[LAK on r²SCAN geometries] a-InGaZnO4, Ga atom (neighbours O at 1.84, 1.85 and 1.89 Å; nearest metal Zn at 2.90 Å; 1.97 Å from the defect) with the most spin in its sphere at an O vacancy holding one H (charge 0; as H on metal; the missing O was bonded to 1 In, 1 Ga and 2 Zn; nearest metals Ga at 2.0 Å, Zn at 2.2 Å, In at 2.3 Å, Zn at 2.4 Å and In at 3.5 Å) (remark: not checked against measurements; a learned potential made the glass; it may ionize in a larger cell; the isotropic part lacks core polarization; this form is never the stable one in HSE06): ⁶⁹Ga isotropic HFC constant = 3511 MHz, smallest-magnitude principal component of the ⁶⁹Ga HFC tensor = 3433 MHz, intermediate-magnitude ⁶⁹Ga A-tensor principal component = 3434 MHz, gallium-69 principal hyperfine parameter A of largest magnitude = 3665 MHz
[LAK on r²SCAN geometries] amorphous Ga-Zn oxide (Ga:Zn = 2:1), Ga atom (neighbours O at 1.85, 1.94, 1.95, 1.96 and 1.98 Å; nearest metal Ga at 3.09 Å; 4.43 Å from the defect) at an O vacancy (charge +1; the missing O was bonded to 2 Ga and 1 Zn; nearest metals Ga at 1.7 Å, Zn at 2.3 Å, Ga at 3.1 Å, Ga at 3.3 Å and Ga at 3.4 Å) (remark: not checked against measurements; a learned potential made the glass; it may ionize in a larger cell; the isotropic part lacks core polarization; this form is never the stable one in HSE06): ⁶⁹Ga isotropic HFC constant = 42.3 MHz, smallest-magnitude principal component of the ⁶⁹Ga HFC tensor = 41.7 MHz, intermediate-magnitude ⁶⁹Ga A-tensor principal component = 42.0 MHz, gallium-69 principal hyperfine parameter A of largest magnitude = 43.1 MHz
[r²SCAN] amorphous Ga-Zn oxide (Ga:Zn = 5:1), Ga atom (neighbours O at 1.87, 1.88 and 1.90 Å; nearest metal Ga at 2.86 Å; 1.7 Å from the defect) with the most spin in its sphere at an O vacancy with one H 2.9 Å away (charge 0; as H on metal; the missing O was bonded to 3 Ga; the metals nearest to the vacant site are Ga at 1.7 Å, Ga at 1.8 Å, Ga at 2.2 Å, Ga at 3.4 Å and Ga at 3.4 Å) (remark: not checked against measurements; a learned potential made the glass; this method's Ga and In couplings were 30 to 70% too small in two measured radicals; the isotropic part lacks core polarization; this form is never the stable one in HSE06): ⁶⁹Ga isotropic HFC constant = 2360 MHz, smallest-magnitude principal component of the ⁶⁹Ga HFC tensor = 2289 MHz, intermediate-magnitude ⁶⁹Ga A-tensor principal component = 2293 MHz, gallium-69 principal hyperfine parameter A of largest magnitude = 2499 MHz
[LAK on r²SCAN geometries] indium gallium oxide (amorphous, 1 In per 1 Ga), Ga atom (neighbours O at 1.82, 1.83, 1.86 and 1.87 Å; nearest metal Ga at 3.16 Å; 3.92 Å from the defect) at an O vacancy holding one H (charge 0; as H on metal; the missing O was bonded to 3 In and 1 Ga; nearest metals Ga at 1.7 Å, In at 2.2 Å, In at 2.7 Å, In at 2.8 Å and Ga at 3.5 Å) (remark: not checked against measurements; a learned potential made the glass; the isotropic part lacks core polarization; this form is never the stable one in HSE06): ⁶⁹Ga isotropic HFC constant = 100 MHz, smallest-magnitude principal component of the ⁶⁹Ga HFC tensor = 95.0 MHz, intermediate-magnitude ⁶⁹Ga A-tensor principal component = 96.0 MHz, gallium-69 principal hyperfine parameter A of largest magnitude = 110 MHz
[LAK on r²SCAN geometries] a-Ga2O3, Ga atom (neighbours O at 1.84, 1.86, 1.87 and 1.87 Å; nearest metal Ga at 2.89 Å; 6.69 Å from the defect) at an O vacancy holding one H (charge 0; as H on metal; the missing O was bonded to 3 Ga; nearest metals Ga at 2.0 Å, Ga at 2.1 Å, Ga at 2.1 Å, Ga at 3.0 Å and Ga at 3.2 Å) (remark: not checked against measurements; a learned potential made the glass; the isotropic part lacks core polarization; this form is never the stable one in HSE06): ⁶⁹Ga isotropic HFC constant = 59.6 MHz, smallest-magnitude principal component of the ⁶⁹Ga HFC tensor = 57.2 MHz, intermediate-magnitude ⁶⁹Ga A-tensor principal component = 57.4 MHz, gallium-69 principal hyperfine parameter A of largest magnitude = 64.2 MHz
[LAK on r²SCAN geometries] amorphous In-Ga oxide (In:Ga = 1:5), Ga atom (neighbours O at 1.82, 1.87 and 1.91 Å; nearest metal Ga at 2.85 Å; 2.47 Å from the defect) with the most spin in its sphere at an O vacancy holding one H (charge 0; as H on metal; the missing O was bonded to 3 Ga; nearest metals Ga at 1.9 Å, Ga at 1.9 Å, Ga at 2.5 Å, Ga at 3.3 Å and Ga at 3.5 Å) (remark: not checked against measurements; a learned potential made the glass; the isotropic part lacks core polarization; this form is never the stable one in HSE06): ⁶⁹Ga isotropic HFC constant = 2413 MHz, smallest-magnitude principal component of the ⁶⁹Ga HFC tensor = 2333 MHz, intermediate-magnitude ⁶⁹Ga A-tensor principal component = 2338 MHz, gallium-69 principal hyperfine parameter A of largest magnitude = 2566 MHz
[r²SCAN] amorphous oxide with a metal composition of In:Ga:Zn = 1:4:1, Ga atom (neighbours O at 1.87, 1.88, 2.00 and 2.17 Å; H at 1.68 Å; nearest metal Ga at 2.94 Å; 1.68 Å from the defect) at an O vacancy holding one H (charge 0; as H on metal; the missing O was bonded to 1 In, 1 Ga and 1 Zn; nearest metals In at 1.9 Å, Ga at 1.9 Å, Zn at 2.3 Å, Ga at 3.5 Å and Ga at 3.7 Å) (remark: not checked against measurements; a learned potential made the glass; it may ionize in a larger cell; this method's Ga and In couplings were 30 to 70% too small in two measured radicals; the isotropic part lacks core polarization; this form is never the stable one in HSE06): ⁶⁹Ga isotropic HFC constant = 419 MHz, smallest-magnitude principal component of the ⁶⁹Ga HFC tensor = 402 MHz, intermediate-magnitude ⁶⁹Ga A-tensor principal component = 403 MHz, gallium-69 principal hyperfine parameter A of largest magnitude = 452 MHz
[LAK on r²SCAN geometries] gallium zinc oxide (amorphous, 1 Ga per 2 Zn), Ga atom (neighbours O at 1.84, 1.87 and 1.89 Å; nearest metal Zn at 2.57 Å; 2.09 Å from the defect) with the most spin in its sphere at an O vacancy (charge +1; the missing O was bonded to 2 Ga and 1 Zn; nearest metals Zn at 1.4 Å, Ga at 2.1 Å, Ga at 2.5 Å, Ga at 2.7 Å and Ga at 3.3 Å) (remark: not checked against measurements; a learned potential made the glass; the isotropic part lacks core polarization; this form is never the stable one in HSE06): ⁶⁹Ga isotropic HFC constant = 1957 MHz, smallest-magnitude principal component of the ⁶⁹Ga HFC tensor = 1875 MHz, intermediate-magnitude ⁶⁹Ga A-tensor principal component = 1875 MHz, gallium-69 principal hyperfine parameter A of largest magnitude = 2120 MHz
[HSE06 on r²SCAN geometries] gallium zinc oxide (amorphous, 1 Ga per 1 Zn), Ga atom (neighbours O at 1.86, 1.91 and 1.96 Å; H at 2.02 Å; nearest metal Zn at 2.75 Å; 1.68 Å from the defect) with the most spin in its sphere at an O vacancy holding one H (charge 0; as H on metal; the missing O was bonded to 2 Ga and 2 Zn; nearest metals Ga at 1.7 Å, Ga at 1.9 Å, Zn at 2.2 Å, Zn at 2.4 Å and Zn at 3.5 Å) (remark: not checked against measurements; a learned potential made the glass; this method's Ga and In couplings were 30 to 70% too small in two measured radicals; the isotropic part lacks core polarization; this form is never the stable one in HSE06): ⁶⁹Ga isotropic HFC constant = 2236 MHz, smallest-magnitude principal component of the ⁶⁹Ga HFC tensor = 2168 MHz, intermediate-magnitude ⁶⁹Ga A-tensor principal component = 2173 MHz, gallium-69 principal hyperfine parameter A of largest magnitude = 2367 MHz
[r²SCAN] indium gallium oxide (amorphous, 1 In per 2 Ga), Ga atom (neighbours O at 1.81, 1.85, 1.98 and 1.98 Å; nearest metal In at 2.90 Å; 4.48 Å from the defect) at an O vacancy holding one H (charge 0; as H on metal; the missing O was bonded to 1 In and 2 Ga; nearest metals Ga at 1.7 Å, Ga at 1.9 Å, Ga at 3.0 Å, Ga at 3.2 Å and In at 3.3 Å) (remark: not checked against measurements; a learned potential made the glass; it may ionize in a larger cell; this method's Ga and In couplings were 30 to 70% too small in two measured radicals; the isotropic part lacks core polarization; this form is never the stable one in HSE06): ⁶⁹Ga isotropic HFC constant = 1058 MHz, smallest-magnitude principal component of the ⁶⁹Ga HFC tensor = 1015 MHz, intermediate-magnitude ⁶⁹Ga A-tensor principal component = 1017 MHz, gallium-69 principal hyperfine parameter A of largest magnitude = 1143 MHz
[HSE06 on r²SCAN geometries] amorphous oxide with a metal composition of In:Ga:Zn = 1:2:1, Ga atom (neighbours O at 1.78, 1.79 and 1.89 Å; nearest metal Zn at 2.73 Å; 1.83 Å from the defect) at an O vacancy with one H 3.8 Å away (charge 0; as H on metal; the missing O was bonded to 1 In and 2 Ga; the metals nearest to the vacant site are In at 1.5 Å, Ga at 1.8 Å, Zn at 2.3 Å, Ga at 2.8 Å and Zn at 3.7 Å) (remark: not checked against measurements; a learned potential made the glass; this method's Ga and In couplings were 30 to 70% too small in two measured radicals; the isotropic part lacks core polarization; this form is never the stable one in HSE06): ⁶⁹Ga isotropic HFC constant = 451 MHz, smallest-magnitude principal component of the ⁶⁹Ga HFC tensor = 400 MHz, intermediate-magnitude ⁶⁹Ga A-tensor principal component = 406 MHz, gallium-69 principal hyperfine parameter A of largest magnitude = 546 MHz